DFT results

Within MACE-MPA-0 (machine-learned potential), Ba2SnRuO6 (P4/mmm) is found to have a volume of 14 Å³/atom.